dibarium silicide [Pnma, No. 62] / r2SCAN+SOC (remark: The undoped crystal's own electrons and holes change the coefficient by 10 μV/K or more up to 10¹⁸ per cm³ at 300 K, up to 10¹⁹ at 600 K and up to 10²⁰ at 900 K, and the second set's often at heavier doping and lower temperature too. Those values, of which some even have their sign reversed, hang on the gap, and on giving electrons and holes the same relaxation time. r2SCAN usually makes a gap too narrow. HSE06 gives these bands a gap of 0.32 eV) / undoped carriers of each sign (300 K) 3.6e+17 per cm³ / undoped carriers of each sign (600 K) 5.6e+18 per cm³ / undoped carriers of each sign (900 K) 2.4e+19 per cm³
NO3Br [P212121] / r2SCAN+rVV10 and r2SCAN / strongest infrared line 1183 cm-1 / strongest infrared line's intensity 1982 km/mol / total infrared intensity 4433 km/mol / highest polar longitudinal frequency 1607 cm-1